First-principles data

crystal & symmetry & system & functional & remark & result \\
\hline
BaSrRu2O6 & P3m1 & - & r2SCAN & - & formation energy -2.0 eV per atom \\
rhombohedral Ag$_{2}$Cr$_{3}$NbS$_{8}$ & R$\bar{3}$m & parallel spin alignment & r2SCAN & - & largest spin moment on one atom 2.844 μB \\
tetragonal FeTi$_{2}$BiO$_{6}$ & I4mm & in the unit cell of ScTi$_{2}$BiO$_{6}$ & r2SCAN & - & density of states within about 0.2 eV of the Fermi level 0.256 states/eV per atom; spin polarisation near the Fermi level 84.20 %; largest spin moment on one atom 3.621 μB \\
rhombohedral CuAgIrBr$_{6}$ & R3 & (0001) plane strained biaxially by -2.4% & rVV10 & - & volume 25 Å³ per atom \\
CoPd2RuGe8 & C2 & - & PET-OMat-S (machine-learned potential) & without LO-TO splitting & highest zone-center phonon frequency 235 cm⁻¹ \\
trigonal CdNi$_{2}$Br$_{6}$ & P$\bar{3}$1m & - & HLE16 & doubtful & hole mass (harmonic mean over directions) 2.696 m_e \\
tetragonal Pt$_{2}$HfGe$_{2}$ & I4/mmm & - & PBEsol & - & formation energy -0.4 eV per atom \\
WReS$_{4}$ & - & sheet & r2SCAN & - & mean distance to the nearest neighbour 2.388 Å; height between the outermost atoms 3.147 Å; lattice constant b 5.521 Å; mean distance from the W site to its 6 nearest neighbours 2.413 Å \\